Computed values

| Formula | Symmetry | Case | Functional | Remark | Result |
|---|---|---|---|---|---|
| O-enriched TiN(001)/monoclinic ZrO$_2$(010)/TiN(001) heterostructure (O excess of 5.5 nm⁻²) | - | O atom (bonded to 1 Ti at 1.77 Å and 1 Zr at 1.99 Å with an angle of 143°; 3.9 Å from the defect's centre; 1.8 Å into the monoclinic ZrO2(010) from the electrode's outer plane) at Al on Zr's site (3.4 Å into the monoclinic ZrO2(010) from the electrode's outer plane) in a stack | r²SCAN ΔSCF | atoms' shifts narrowly missed their lab check; one small model of the interface; includes a wider rearrangement of the stack; atoms move off their sites | O 1s binding energy shift with respect to the same atom without the defect -0.67 eV |
| amorphous indium gallium zinc oxide with an atomic ratio of In:Ga:Zn = 1:4:1 | - | O atom (neighbours Ga at 1.89 Å (which has 4 O), Ga at 1.98 Å (4 O), Ga at 1.98 Å (4 O), In at 2.57 Å (5 O); 2.51 Å from the defect) at an O vacancy (charge +2; the missing O was bonded to 2 In and 1 Ga; nearest metals Ga at 2.2 Å, In at 2.5 Å, In at 2.6 Å, Ga at 3.1 Å and In at 3.4 Å) | HSE06 ΔSCF on r²SCAN geometries | not checked against measurements; a learned potential made the glass; without the cell's charged background, about 0.2 eV higher per unit of positive charge | O 1s core-level binding energy shift relative to the O average in the defect-free film 1.28 eV |
| low-density a-InGaZnO$_4$ model with ρ = 4.75 g·cm⁻³ | - | O atom (of a hydroxyl; neighbours Zn at 1.91 Å (which has 4 O), In at 2.26 Å (4 O); H at 0.977 Å; 0.98 Å from the defect) at interstitial H (charge -1; as a hydroxyl; nearest metals Zn at 2.3 Å, Ga at 2.3 Å, In at 2.6 Å, In at 2.8 Å and In at 2.8 Å) | LAK ΔSCF on r²SCAN geometries | a learned potential made the glass; it may ionize in a larger cell; metals trap two of the electrons, and in HSE06 such forms are almost never as stable as charge +1; includes a lasting rearrangement of the glass; without the cell's charged background, about 0.2 eV higher per unit of positive charge | O 1s core-level binding energy shift relative to the O average in the defect-free film 0.03 eV |
| amorphous HfO2 on amorphous SiO2 | - | O atom (bonded to 3 Hf at 2.02 to 2.08 Å; 1.3 Å into the amorphous HfO2 from the interface) in a stack | r²SCAN ΔSCF on HSE06 geometries | atoms' shifts narrowly missed their lab check; one small model of the interface | core-level shift (CLS) of O 1s from its mean binding energy at interior sites of the amorphous HfO$_2$ 0.03 eV |
| amorphous HfO$_2$ on single-layer WS$_2$ | - | O atom (bonded to 3 Hf at 2.05 to 2.29 Å; 6.3 Å into the amorphous HfO2 from the interface) in a stack | r²SCAN ΔSCF on HSE06+D3(BJ) geometries | atoms' shifts narrowly missed their lab check; one small model of the interface | core-level shift (CLS) of O 1s from its mean binding energy at interior sites of the amorphous HfO$_2$ -0.30 eV |
| monoclinic ZrO$_2$ | - | complex of O-site Cl and the H interstitial, charge 0, on the O site with 3 Zr at 2.05 to 2.16 Å, atom: O with 4 Zr at 2.05 to 2.29 Å, 4.2 Å from the defect | r²SCAN ΔSCF | such values missed their lab check | O 1s XPS chemical shift vs. the equivalent site in the defect-free crystal 0.31 eV; O 1s BE shift referenced to the mean over O sites in the pristine host 0.53 eV; initial-state O 1s binding-energy shift with respect to the corresponding site in the pristine crystal 0.29 eV; final-state relaxation contribution to the O 1s BE shift from the perfect-lattice value at the same site 0.02 eV |
| beta-Ga$_2$O$_3$ | - | Ga-site Si, charge +1, on the Ga site with 4 O at 1.84 to 1.87 Å, atom: O with 1 Si at 1.65 Å and 2 Ga at 1.89 to 2.07 Å, 1.7 Å from the defect | HSE06 ΔSCF on r²SCAN geometries | such values missed their lab check | O 1s XPS chemical shift vs. the equivalent site in the defect-free crystal 1.15 eV; O 1s BE shift referenced to the mean over O sites in the pristine host 1.28 eV |
| bare Ru(0001) | - | O atom (in O2Ru; bonded to Ru) of reacted RuO4 (split into O2Ru (on Ru) and 2 × O (on Ru)), coverage 0.99 per nm² | PBEsol ΔSCF on r²SCAN+rVV10 geometries | not checked against measurements; other products may be lower | ΔBE(O 1s) vs. O bonded to Ru in RuO$_4$(g) (adsorbate-free surface work function Φ added) -4.75 eV |
| amorphous indium gallium zinc oxide with an atomic ratio of In:Ga:Zn = 1:3:2 | - | O atom (neighbours Zn at 1.98 Å (which has 4 O), Ga at 2.04 Å (5 O), In at 2.20 Å (5 O), Zn at 2.20 Å (5 O); 2.57 Å from the defect) at interstitial H (charge -1; as H on metal; nearest metals Zn at 1.8 Å, In at 1.8 Å, Ga at 2.6 Å, Zn at 2.9 Å and Zn at 3.0 Å) | LAK ΔSCF on r²SCAN geometries | not checked against measurements; a learned potential made the glass; usually not the lowest form at this charge; without the cell's charged background, about 0.2 eV higher per unit of positive charge | O 1s core-level binding energy shift relative to the O average in the defect-free film -1.10 eV |
| non-crystalline In$_2$O$_3$ | - | O atom (of a hydroxyl; neighbours In at 2.22 Å (which has 4 O), In at 2.28 Å (5 O), In at 2.47 Å (6 O); H at 0.980 Å; 0.98 Å from the defect) at an O vacancy holding two H (charge +2; as one H on metal and a hydroxyl; the missing O was bonded to 4 In; nearest metals In at 2.0 Å, In at 2.1 Å, In at 2.7 Å, In at 2.8 Å and In at 3.8 Å) | HSE06 ΔSCF on r²SCAN geometries | a learned potential made the glass; without the cell's charged background, about 0.2 eV higher per unit of positive charge | O 1s core-level binding energy shift relative to the O average in the defect-free film 1.80 eV |
| amorphous indium gallium zinc oxide with an atomic ratio of In:Ga:Zn = 4:2:3 | - | O atom (of a hydroxyl; neighbours Ga at 1.89 Å (which has 5 O), Zn at 1.93 Å (4 O); H at 0.995 Å; 0.99 Å from the defect) at interstitial H (charge +1; as a hydroxyl; nearest metals Ga at 2.3 Å, Zn at 2.4 Å, Ga at 2.8 Å, In at 3.1 Å and Zn at 3.2 Å) | LAK ΔSCF on r²SCAN geometries | a learned potential made the glass; without the cell's charged background, about 0.2 eV higher per unit of positive charge | O 1s core-level binding energy shift relative to the O average in the defect-free film 1.59 eV |
| nitrided SiO2 on Si(110) | - | O atom (bonded to 2 Si at 1.61 to 1.64 Å with an angle of 161°; 3.1 Å from the defect's centre; 0.7 Å into the amorphous SiO2 from the interface) at a Si dangling bond (backed by three Si, a centre of the Pb family) (charge 0; spin moment 1 μB; 0.8 Å into the Si from the interface) in a stack | PBEsol ΔSCF on HSE06 geometries | atoms' shifts narrowly missed their lab check; one small model of the interface; the mean of any spin-split line | O 1s XPS peak shift toward higher binding energy from the average position inside the amorphous SiO$_2$ before the defect is introduced -0.91 eV |
| amorphous indium gallium zinc oxide with an atomic ratio of In:Ga:Zn = 4:1:1 | - | O atom (of a hydroxyl; neighbours In at 2.19 Å (which has 6 O), In at 2.20 Å (6 O); H at 0.983 Å; 0.98 Å from the defect) at interstitial H (charge +1; as a hydroxyl; nearest metals In at 2.4 Å, In at 2.8 Å, In at 2.8 Å, In at 2.9 Å and Ga at 3.0 Å) | LAK ΔSCF on r²SCAN geometries | a learned potential made the glass; without the cell's charged background, about 0.2 eV higher per unit of positive charge | O 1s core-level binding energy shift relative to the O average in the defect-free film 1.08 eV |
| bare Rh(111) | - | O atom (bonded to O, and to Rh of the surface) of intact adsorbed O2, coverage 1.01 per nm² | r²SCAN ΔSCF on r²SCAN+rVV10 geometries | not checked against measurements | O 1s chemical shift from oxygen bonded to 2 H in the free H$_2$O molecule, vacuum-referenced by adding the adsorbate-free surface's work function -4.34 eV; oxygen 1s chemical shift (initial-state part, relative to oxygen bonded to 2 H in H$_2$O vapour, after adding the work function of the surface without adsorbates) 2.07 eV; relaxation contribution to the O 1s chemical shift relative to O bonded to 2 H in the free H$_2$O molecule, after addition of the adsorbate-free substrate's work function -6.41 eV |
| amorphous In-Ga oxide (In:Ga = 3:1) | - | O atom (neighbours In at 2.07 Å (which has 6 O), In at 2.07 Å (5 O), In at 2.11 Å (6 O)), defect-free, quenched sample 4 | HSE06 ΔSCF on r²SCAN geometries | not checked against measurements; a learned potential made the glass | O 1s core-level binding energy shift relative to the O average in the defect-free film -0.35 eV |
| bare Cu(100) | - | O atom (in ClMoO2; bonded to Mo, and to 2 Cu of the surface) of reacted MoO2Cl2 (split into ClMoO2 (on Cu) and Cl (on Cu)), coverage 0.99 per nm² | r²SCAN ΔSCF on r²SCAN+rVV10 geometries | not checked against measurements; other products may be lower | ΔBE(O 1s) vs. O bonded to Mo in MoO$_2$Cl$_2$(g) (adsorbate-free surface work function Φ added) -3.46 eV; initial-state part of BE(O 1s) + Φ(adsorbate-free surface) − BE(1s of Mo-bonded O in MoO$_2$Cl$_2$ gas) -0.33 eV; final-state component ΔE$_{final}$ of the O 1s shift from O bonded to Mo in MoO$_2$Cl$_2$ gas, after addition of the work function of the surface without adsorbate -3.13 eV |
| adsorbate-free Mo(110) | - | O atom (in C10H14CuO4; bonded to C, and to 2 Mo of the surface; O-C 1.32 Å, O-surface Mo 2.17 to 2.22 Å) of the adsorbed product of the step Cu(acac)2 → Cu(acac)* + acac*, θ = 0.89 nm⁻² | PBEsol ΔSCF on r²SCAN+rVV10 geometries | not checked against measurements; the product may have lower forms | O 1s chemical shift from oxygen bonded to 2 H in the free H$_2$O molecule, vacuum-referenced by adding the adsorbate-free surface's work function -2.82 eV |
| amorphous In-Ga-Zn oxide (In:Ga:Zn = 1:3:6) | - | O atom (of a hydroxyl; neighbours Ga at 1.97 Å (which has 4 O), Zn at 2.09 Å (4 O), In at 2.52 Å (4 O); H at 0.999 Å; 1.0 Å from the defect) at interstitial H (charge -1; as a hydroxyl; nearest metals Ga at 2.4 Å, Zn at 2.6 Å, In at 2.7 Å, In at 2.7 Å and Zn at 3.0 Å) | HSE06 ΔSCF on r²SCAN geometries | a learned potential made the glass; metals trap two of the electrons, and in HSE06 such forms are almost never as stable as charge +1; without the cell's charged background, about 0.2 eV higher per unit of positive charge | O 1s core-level binding energy shift relative to the O average in the defect-free film 1.37 eV |
| bare RuAl(110) | - | O atom (bonded to C; one of 3 alike) of intact adsorbed dicobalt hexacarbonyl tert-butylacetylene, coverage 1.00 per nm² | RPBE ΔSCF on r²SCAN+rVV10 geometries | not checked against measurements; at best metastable, as a reacted form is lower | core-level O 1s binding-energy shift (relative to O bonded to C in gaseous CCTBA, after adding the adsorbate-free surface's work function) -1.90 eV |
| α-quartz SiO$_2$ | P3$_2$21 | complex of Si-site Mg and O-site S, charge 0, atom: O with 1 Si at 1.68 Å, 1 S at 1.74 Å and 1 Mg at 2.06 Å, 1.3 Å from the defect | HSE06 ΔSCF on r²SCAN geometries | such values missed their lab check | change in oxygen 1s binding energy from its perfect-crystal value 0.77 eV |
| amorphous Al2O3 on amorphous SiO2 | - | O atom (bonded to 1 Si at 1.77 Å and 2 Al at 1.89 to 1.92 Å; 1.7 Å from the defect's centre; 0.4 Å into the amorphous SiO2 from the interface) at an O vacancy (charge +2; 1.2 Å into the amorphous Al2O3 from the interface) in a stack | HSE06 ΔSCF | atoms' shifts narrowly missed their lab check; one small model of the interface; includes a wider rearrangement of the stack; includes this model's interface dipole | O 1s XPS peak shift toward higher binding energy from the average position inside the amorphous Al$_2$O$_3$ before the defect is introduced 2.99 eV |
| amorphous HfO$_2$ film on amorphous In$_2$O$_3$ | - | O atom (bonded to 1 H at 0.98 Å and 2 In at 2.05 to 2.15 Å; bonded to the added H; 2.9 Å into the amorphous In2O3 from the interface) at an O vacancy with added 2 H (charge +4; 0.3 Å into the amorphous In2O3 from the interface) in a stack | HSE06 ΔSCF | atoms' shifts narrowly missed their lab check; one small model of the interface; includes a wider rearrangement of the stack; atoms move off their sites; the passivant doesn't stay bonded at the defect | O 1s XPS peak shift toward higher binding energy from the average position inside the amorphous In$_2$O$_3$ before the defect is introduced 2.01 eV |
| amorphous In-Zn oxide (In:Zn = 5:1) | - | O atom (neighbours In at 2.08 Å (which has 5 O), In at 2.12 Å (5 O), In at 2.24 Å (6 O), In at 2.27 Å (6 O); 3.43 Å from the defect) at an O vacancy (charge +2; the missing O was bonded to 4 In; nearest metals In at 2.3 Å, In at 2.5 Å, In at 2.6 Å, In at 2.7 Å and Zn at 3.2 Å) | HSE06 ΔSCF on r²SCAN geometries | not checked against measurements; a learned potential made the glass; without the cell's charged background, about 0.2 eV higher per unit of positive charge | O 1s core-level binding energy shift relative to the O average in the defect-free film 0.15 eV |
| SiO2 on relaxed Si0.25Ge0.75(001) | - | O atom (bonded to 2 Si at 1.62 to 1.63 Å with an angle of 137°; 5.7 Å into the amorphous SiO2 from the interface) in a stack | HSE06 ΔSCF | atoms' shifts narrowly missed their lab check; one small model of the interface; the alloy is an ordered stand-in | core-level shift (CLS) of O 1s from its mean binding energy at interior sites of the amorphous SiO$_2$ 0.00 eV |
| amorphous In-Ga-Zn oxide (In:Ga:Zn = 1:1:4) | - | O atom (neighbours Ga at 1.88 Å (which has 3 O), Zn at 1.95 Å (4 O), Zn at 2.01 Å (4 O), In at 2.39 Å (5 O); 2.67 Å from the defect) at an O vacancy holding one H (charge -1; as H on metal; the missing O was bonded to 1 In, 1 Ga and 1 Zn; nearest metals Ga at 2.0 Å, In at 2.1 Å, Zn at 2.4 Å, In at 3.2 Å and Zn at 3.5 Å) | r²SCAN ΔSCF | not checked against measurements; a learned potential made the glass; it may ionize in a larger cell; metals trap two of the electrons, and in HSE06 such forms are almost never as stable as charge +1; without the cell's charged background, about 0.2 eV higher per unit of positive charge | O 1s core-level binding energy shift relative to the O average in the defect-free film -0.18 eV |
| H-covered Si(100)-p(2×1) with all dimers doubly occupied (one H per dimer Si) | - | O atom (in C2HF3O2; bonded to H and C) of reacted CF3COOH (inserted into a surface Si-Si bond), θ = 0.85 nm⁻² | HSE06 ΔSCF on r²SCAN+rVV10 geometries | not checked against measurements; other products may be lower | O 1s binding energy shift relative to O bonded to H and C in gas-phase CF$_3$COOH -3.40 eV |
| amorphous HfO$_2$ film on amorphous InGaZnO$_4$ | - | O atom (bonded to 1 H at 0.99 Å and 3 Hf at 2.13 to 2.67 Å; bonded to the added H; 2.6 Å into the amorphous HfO2 from the interface) at interstitial H (charge +1; 1.7 Å into the amorphous HfO2 from the interface) in a stack | HSE06 ΔSCF | atoms' shifts narrowly missed their lab check; one small model of the interface; the band offset between the layers probably has the wrong sign | O 1s XPS peak shift toward higher binding energy from the average position inside the amorphous InGaZnO$_4$ before the defect is introduced 0.96 eV |
| amorphous Y2O3 on amorphous SiO2 | - | O atom (bonded to 4 Y at 2.21 to 2.25 Å; 1.3 Å into the amorphous Y2O3 from the interface) in a stack | r²SCAN ΔSCF on HSE06 geometries | atoms' shifts narrowly missed their lab check; one small model of the interface | core-level shift (CLS) of O 1s from its mean binding energy at interior sites of the amorphous Y$_2$O$_3$ 0.38 eV |
| amorphous In-Ga oxide (In:Ga = 1:1) | - | O atom (neighbours In at 2.14 Å (which has 5 O), In at 2.19 Å (6 O), In at 2.23 Å (6 O), In at 2.26 Å (6 O); 2.36 Å from the defect) at an O vacancy (charge +2; the missing O was bonded to 2 In and 1 Ga; nearest metals In at 2.1 Å, Ga at 2.5 Å, In at 2.6 Å, In at 3.2 Å and In at 3.3 Å) | HSE06 ΔSCF on r²SCAN geometries | not checked against measurements; a learned potential made the glass; includes a lasting rearrangement of the glass; without the cell's charged background, about 0.2 eV higher per unit of positive charge | O 1s core-level binding energy shift relative to the O average in the defect-free film 0.43 eV |
| amorphous In-Ga-Zn oxide (In:Ga:Zn = 2:2:1) | - | O atom (neighbours Ga at 1.84 Å (which has 4 O), Ga at 1.88 Å (4 O), In at 2.14 Å (6 O)), defect-free, quenched sample 8 | HSE06 ΔSCF on r²SCAN geometries | not checked against measurements; a learned potential made the glass | O 1s core-level binding energy shift relative to the O average in the defect-free film 0.90 eV |
| amorphous In-Ga-Zn oxide (In:Ga:Zn = 3:1:1) | - | O atom (neighbours Zn at 1.99 Å (which has 3 O), In at 2.07 Å (6 O), In at 2.19 Å (6 O), In at 2.47 Å (7 O); 2.87 Å from the defect) at interstitial H (charge -1; as H on metal; nearest metals Zn at 1.6 Å, Zn at 1.7 Å, In at 2.6 Å, In at 2.7 Å and In at 3.5 Å) | HSE06 ΔSCF on r²SCAN geometries | not checked against measurements; a learned potential made the glass; usually not the lowest form at this charge; includes a lasting rearrangement of the glass; without the cell's charged background, about 0.2 eV higher per unit of positive charge | O 1s core-level binding energy shift relative to the O average in the defect-free film -0.62 eV |
| amorphous indium gallium zinc oxide with an atomic ratio of In:Ga:Zn = 3:1:2 | - | O atom (of those within 4 Å) whose 1s level changes most at an O vacancy (charge +2) | HSE06 ΔSCF on r²SCAN geometries | not checked against measurements; a learned potential made the glass; without the cell's charged background, about 0.2 eV higher per unit of positive charge; some sites include a lasting rearrangement of the glass | avg. ΔBE(O 1s) (3 sites bonded to 1 In + 1 Ga + 1 Zn, vs. mean O BE of the defect-free film) 0.36 eV |